## YbAgGe (P6̄2m)
DFT-r2SCAN results
mass density: 9.49 g/cm³
energy above the convex hull of competing phases: -18 meV/atom
cohesive energy per atom: 3.49 eV/atom
electronic DOS g(EF): 1.73 per eV per atom
experiment: density = 9.801 g/cm³ (ZrNiAl type, single crystal, 298 K, from room-temperature lattice constants)